We ran r²SCAN+rVV10 on a single S adatom on bare GaN(10-10) and found that its distance to the nearest N atom (at its lowest site) is 1.82 Å, its height above the clean surface's outermost atom (at its lowest site) is 1.47 Å, its Bader charge (at its lowest site) is -0.21 e and its magnitude of its Hirshfeld spin moment (at its lowest site) is 0.00 μB.